Computed values

| formula | symmetry | system | functional | remark | net spin moment of the cell [μB] | largest spin moment on one atom [μB] |
|---|---|---|---|---|---|---|
| Cd2HgS2Se | I-4m2 | arsenic on the sulfur site (AsS), 1 of 10 replaced | TASK | doubtful | 0.323 | 0.063 |
| NaLiSiH6 | P312 | neutral lithium on the silicon site (LiSi), 72-site supercell | GGA-PBEsol | doubtful: the moment doesn't fit the electron count, so bands are partly filled on this k-mesh | 0.778 | 0.079 |
| HfAt4 | P-1 | neutral At vacancy (1-fold site), 30-atom cell | r2SCAN+D3(BJ) | - | 1 | 0.323 |
| Al5P2As2Sb | Cm | Ge substituting for Al (next to 1 As and 3 P), 1 in 15 | DFT-LDA | doubtful | 0.245 | 0.044 |
| inverse spinel nickel ferrite | Imma | copper on the nickel site (CuNi), 1 of 4 replaced | r2SCAN+rVV10 | doubtful | 45 | 4.096 |
| Cs2CoS2F | P-3m1 | neutral cobalt self-interstitial (Co_i), 24-site supercell | BLYP | doubtful: the moment doesn't fit the electron count, so bands are partly filled on this k-mesh | 1.246 | 0.883 |
| orthorhombic magnesium metasilicate perovskite | - | gallium on the magnesium site (GaMg), 1 of 8 replaced | r2SCAN+rVV10 | - | 1 | 0.295 |
| RbYIn2I6 | R3 | neutral indium vacancy (VIn) (site 2 of 2), 30-site supercell | GGA-PBEsol | doubtful: the moment doesn't fit the electron count, so bands are partly filled on this k-mesh | 0.778 | 0.215 |